Crystal & Space group & Case & experiment & Method & Remark & max. atomic spin moment ms [μ_B] \\
\hline
TiNbMoCo & F-43m & - & - & LDA & doubtful & 0.001 \\
Cs2LiFeCl6 & - & (110) slab, ca. 14 Å thick & - & HISS & not the ground state & 4.233 \\
FeSeO4 (iron(II) selenate) & Pmn21 & - & - & BEEF-vdW & not the ground state & 3.628 \\
Li6CuB4O10 & P1 & point defect V(O)[0] (site 8 of 10), 42-atom supercell & - & r2SCAN & - & 0.677 \\
Sc4N2Se3 & C2/m & neutral Sc vacancy (11-fold site), 27-atom cell & - & r2SCAN & - & 0.653 \\
VOF2 & Imm2 & sheet, 3 layers & - & r²SCAN+D3(BJ) & - & 1.080 \\
Mg2Mn2TeSe3 & Fmm2 & - & - & CAM-B3LYP & not the ground state & 4.481 \\
MnZn2WO6 & R3 & - & - & r²SCAN+rVV10 & not the ground state & 4.245 \\
PdNiF6 & R-3 & - & - & r²SCAN+rVV10 & - & 1.702 \\
HfCr3Zn2N2 & Cm & - & - & HSE06 & - & 2.832 \\
FeWO4Cl & P4/nmm & - & - & HSE06 & not the ground state & 4.196 \\
3R-silver gallium oxide & - & point defect Cr(Ga), 14.3% Cr doping & - & HSE06 & doubtful: two programs disagree under PBEsol & 2.896 \\
Sn2NiF6 & P-3 & atomically thin sheet, N = 2 layers & - & HISS & - & 1.813 \\
MgGd3O & R-3m & point defect Li(Mg), sublattice concentration 1/6 & - & HSE06 & - & 7.149 \\
Mg2MnCl6 & - & sheet & - & LDA & - & 4.392 \\
TbAgTe2(100) surface & P-421m & 3.5 Å thick layer & - & HSE06 & not the ground state & 5.889 \\
Ag2Cr2SiS6(010) surface & C2/m & 5.1 Å thick layer & - & HSE06 & not the ground state & 3.233 \\
MgMnBi2S4Br2(010) surface & C2/m & 7.8 Å thick layer & - & PBEsol & not the ground state & 4.211 \\
BaReF6 & R-3m & (11-20) surface, 3.7 Å film & - & PBEsol & - & 1.694 \\
CdGa2SnAs4 & I-42m & point defect Bi(Sn), sublattice concentration 1/5 & - & r²SCANh & - & 0.030 \\
SrCu2O2 & I41/amd & Ir substituting for Sr, 10% Ir & - & r2SCAN & doubtful: the result may have an error that comes from the set-up or the analysis & 1.106 \\
MnHgTe2(11-20) surface & R-3m & 3.8 Å thick layer & - & r2SCAN & - & 4.370 \\
tialite (aluminium titanate) & - & point defect Mo(Ti), sublattice concentration 1/6 & - & HSE06 & doubtful: differences from other cells or methods may come from unequal k-meshes, smearings or other settings & 1.174 \\
Ni2GeO4 (nickel germanate) & I41/amd & - & Ni2GeO4 (spinel, Fd-3m): ordered moment 2.2 μB (for Ni, neutron diffraction) & PBEsol & - & 1.538 \\
NiTiO3 & R3c & - & NiTiO3 (R-3): ordered moment 2.3 μB (for Ni, neutron diffraction) & r²SCAN+rVV10 & not the ground state & 1.652 \\
elpasolite Rb2NaNiF6(110) surface & - & 5.9 Å thick layer & - & r²SCAN+rVV10 & - & 0.880 \\
Cs3YF6 & P-1 & point defect V(F)[0] (site 3 of 3), 30-atom supercell & - & r²SCAN+rVV10 & doubtful: the result may have an error that comes from the set-up or the analysis & 0.048 \\
fergusonite lutetium tantalate & C2/c & point defect Re(Lu), 12.5% Re doping & - & PBEsol & doubtful: the result may have an error that comes from the set-up or the analysis & 1.137 \\
Rb2NaHoF6 & I4/m & - & - & BEEF-vdW & - & 3.836 \\
K2MgCl2I2 & I4/mmm & point defect H(i)[0], 35-atom supercell & - & r2SCAN & doubtful & 0.759 \\
Rb2LiCrI6(10-10) surface & P-3m1 & 13.6 Å thick layer & - & TASK & - & 3.528 \\
WVO4 & Pbcn & (010) surface, 11.0 Å film & - & r2SCAN & not the ground state & 2.163 \\